Simulation summary

Q: What does r2SCAN give for Sr on Mg's site in MgO in Fm-3m (neutral)?
A: The displacement of Sr from the lattice site is 0.00 Å.